First-principles data

LDA gives BaSr2O3 (Immm) (remark: doubtful: it includes the strain energy of another functional's geometry) a formation energy per atom of -3.0 eV atom⁻¹.

rSCAN gives TiSi$_{3}$C$_{4}$ (P3m1) (remark: doubtful: it includes the strain energy of another functional's geometry) a formation energy per atom of -0.3 eV atom⁻¹.

HSE06 gives a sheet of Fe2Ga2S5 (P-3m1) (1 layer) (remark: not the ground state; doubtful: it includes the strain energy of another functional's geometry) a formation energy per atom of -0.8 eV atom⁻¹.

HSE06 gives Al$_{3}$GaAs$_{3}$Sb (Cm) a formation energy per atom of -0.5 eV atom⁻¹.

r²SCAN predicts that InGaP$_{2}$ (P3m1) has a formation energy per atom of -0.4 eV atom⁻¹.

WC predicts that CoPTe (Pbca) (remark: doubtful: it includes the strain energy of another functional's geometry) has a formation energy per atom of -0.3 eV atom⁻¹.

HSE06 gives TaPtCu$_{4}$ (F-43m) a formation energy per atom of -0.2 eV atom⁻¹.

r²SCAN predicts that BaSe$_{2}$S (P-42$_{1}$m) has a formation energy per atom of -1.2 eV atom⁻¹.

HSE06 gives Sb2Te2SeS (P-1) (remark: doubtful: this method may have relaxed the cell to another structure than the given one) a formation energy per atom of -0.1 eV atom⁻¹.

PET-OMat-S (machine-learned potential) predicts that Co$_{8}$Al$_{3}$Si$_{5}$ (P1) has a formation energy per atom of -0.6 eV atom⁻¹.

optB86b-vdW gives W$_{2}$Rh$_{9}$Zn (P4/mmm) a formation energy per atom of -0.2 eV atom⁻¹.

vdW-DF2 gives CrP$_{4}$ (chromium tetraphosphide) (C2/c) (remark: doubtful: it includes the strain energy of another functional's geometry) a formation energy per atom of -0.1 eV atom⁻¹.

r²SCAN+rVV10+SOC gives Zr$_{2}$Ti$_{2}$N$_{3}$ (C2/m) (remark: doubtful: it includes the strain energy of another functional's geometry) a formation energy per atom of -1.8 eV atom⁻¹.

PET-OMAD-S (machine-learned potential) predicts that a nanosheet of Zr$_{2}$Se$_{3}$Te (Cc) (1 ML) (remark: doubtful: it includes the strain energy of another functional's geometry) has a formation energy per atom of -1.2 eV atom⁻¹.

PET-OMAD-S (machine-learned potential) predicts that Hf4Zr3Ti3Rh2 (R-3m) has a formation energy per atom of -0.2 eV atom⁻¹.

HSE06 gives TaNb$_{4}$Si$_{3}$ (I4/mcm) (remark: doubtful: it includes the strain energy of another functional's geometry) a formation energy per atom of -0.7 eV atom⁻¹.

HSE06 predicts that NiAu$_{4}$Ag (P4/mmm) (remark: doubtful: it includes the strain energy of another functional's geometry) has a formation energy per atom of 0.0 eV atom⁻¹.

GGA-PBEsol predicts that Ba$_{3}$SrIn$_{2}$Ga$_{2}$O$_{10}$ (P1) has a formation energy per atom of -2.3 eV atom⁻¹.

HSE06 gives Zr$_{2}$BN (Cmcm) (remark: doubtful: it includes the strain energy of another functional's geometry) a formation energy per atom of -1.3 eV atom⁻¹.

PET-OMat-S (machine-learned potential) gives Ti$_{5}$CrN$_{6}$ (C2/m) (remark: not the ground state) a formation energy per atom of -1.5 eV atom⁻¹.

LDA predicts that VSnS$_{4}$ (C2/m) (remark: doubtful: it includes the strain energy of another functional's geometry) has a formation energy per atom of -0.6 eV atom⁻¹.

PET-MAD-S 1.6 (machine-learned potential) predicts that Pb5HgTe6 (C2/m) has a formation energy per atom of -0.4 eV atom⁻¹.

LDA predicts that SrCa3Cu2Sb2 (P-4m2) has a formation energy per atom of -0.6 eV atom⁻¹.

LDA gives In$_{3}$GaTe$_{2}$Se$_{2}$ (Pm) (remark: doubtful: it includes the strain energy of another functional's geometry) a formation energy per atom of -0.3 eV atom⁻¹.